Formula; Symmetry; Theory; Remark; Specific heat at constant volume at 298 K [J/g·K]
Sc2 Se3; C2/m; DFT-r2SCAN; -; 0.360
MgHgTe2; P-4m2; r2SCAN+rVV10; -; 0.199
Ba1 O7 Te2 Zn1; Ama2; DFT-r2SCAN; -; 0.374
O5 P1 Ta1; P4/n; DFT-r2SCAN; -; 0.391
BeS; R3m; DFT-r2SCAN; -; 0.875
Al2 Mg1 N4 Si1; I-42m; DFT-r2SCAN; -; 0.734
Cu2 S2 Se1 Si1; Imm2; DFT-r2SCAN; -; 0.446
Ba3 Bi2 S4 Te2; R-3m; r2SCAN+rVV10; -; 0.219
B1 Ga1 O4 Pb1; Pnma; DFT-r2SCAN; -; 0.340
Gd2Hf2O7; C2/m; DFT-r2SCAN; -; 0.279
antifluorite Na2S; Fm-3m; DFT-r2SCAN; -; 0.900
Ba1 F6 Sn1 Zn1; P3; DFT-r2SCAN; -; 0.467
Cs1 F1 O3 U1; P2_1/m; DFT-r2SCAN; -; 0.286
Ga1 In1 Mg3 O6; R3m; DFT-r2SCAN; -; 0.578
O6 Sc3 Y1; P2_1/m; DFT-r2SCAN; -; 0.601
La5 N1 O2 S4; C2/m; DFT-r2SCAN; -; 0.311
O4 Sn1 Zn2; Cmmm; DFT-r2SCAN; -; 0.434
Ba1 Fe1 O6 Te1; P312; r2SCAN+U; Force constants that were fitted to randomly displaced supercells do give a clearly imaginary mode, which these waves may have missed; 0.409
B2 Bi1 O6 Sc1; R-3; DFT-r2SCAN; -; 0.440
B2 Ce3 Cl3 O6; P6_3/m; r2SCAN+U; -; 0.406
Na3TlBr6; P21/c; r2SCAN+rVV10; -; 0.323
Cs2KCuF6; Fm-3m; DFT-r2SCAN; -; 0.463
Sr(SCN)2; C2/c; DFT-r2SCAN; -; 0.639
PuBr3-type NdBr3; -; r2SCAN+rVV10; -; 0.253
Al1 Gd3 S7 Zn1; P6_3; DFT-r2SCAN; -; 0.343
ordered Mg0.5Hg0.5Se; Cm; r2SCAN+rVV10; -; 0.248
C1 Cs3 O8 V1; Cm; DFT-r2SCAN; -; 0.405
Ba1 Ga2 O4; Cmc2_1; DFT-r2SCAN; -; 0.400
Ca2 N2 Sr1; P-3m1; DFT-r2SCAN; -; 0.559
CaNbF7; P21/m; DFT-r2SCAN; -; 0.690
Ag1 Cd1 Cu1 S4 Si1; I-4; DFT-r2SCAN; -; 0.403
tetragonal SiS2; -; DFT-r2SCAN; -; 0.658